Computed values

otherwise Cl-saturated Ge(001)(2×1), reaction SiH3Cl(g) → SiH3* + Cl* (dissociative adsorption) at the two atoms of one dimer (bare Ge and bare Ge), slab model with a 2.56 nm² lateral cell | transition-state theory on r2SCAN+rVV10 (remark: this method missed its lab check on barriers) | lg(r/s⁻¹) per free surface site, gas → TS, 1 Torr, 300 °C 2.2 | lg(r/s⁻¹) per free surface site, gas → TS, 1 Torr, 400 °C 2.2 | lg(r/s⁻¹) per free surface site, gas → TS, 1 Torr, 500 °C 2.1 | log10 k (s⁻¹) for barrier crossing from the adsorbed state, 300 °C 7.0 | log10 k (s⁻¹) for barrier crossing from the adsorbed state, 400 °C 7.7 | log10 k (s⁻¹) for barrier crossing from the adsorbed state, 500 °C 8.3
α-quartz SiO2(10-10) with 7.6 vicinal silanols per nm², etch step (*O)2SiF2 + HCl(g) → (*O)SiClF2 + *OH (HCl breaking the Si-O back bond; once the site has reacted with 1 HF), 1.31 nm² cell | transition-state theory on rev-vdW-DF2//r2SCAN+rVV10 (remark: r2SCAN+rVV10 missed its lab check on barriers) | common logarithm of the rate in s⁻¹ per empty site for crossing the barrier from the gas at 1 Torr and 25 °C -17.0 | common logarithm of the rate in s⁻¹ per empty site for crossing the barrier from the gas at 1 Torr and 250 °C -8.9 | common logarithm of the rate in s⁻¹ per empty site for crossing the barrier from the gas at 1 Torr and 600 °C -4.5 | log₁₀ of the surface reaction rate constant k (s⁻¹) from the adsorbed state at 25 °C -13.3 | log₁₀ of the surface reaction rate constant k (s⁻¹) from the adsorbed state at 250 °C -2.6 | log₁₀ of the surface reaction rate constant k (s⁻¹) from the adsorbed state at 600 °C 3.1